Computed values

Within SevenNet-l3i5 (machine-learned potential), ScBN2 (space group C2/m) is found to have an atomic volume of 9.3 Å3/atom.